Formula, System, Functional, Remark, Stable charge state for all Fermi levels in the gap [e]
tetragonal germania, antimony substitutional on germanium (Sb(Ge)), HSE06, shallow levels aren't counted, 1